[r2SCAN+rVV10] W(CO)6 adsorbed on Ir(111), with a quarter layer of O in fcc hollows (2×2), coverage 0.98 per nm², intact (remark: at best metastable, as a reacted form is lower in r2SCAN+rVV10): shortest nonbonded distance from adsorbate O to surface Ir = 2.85 Å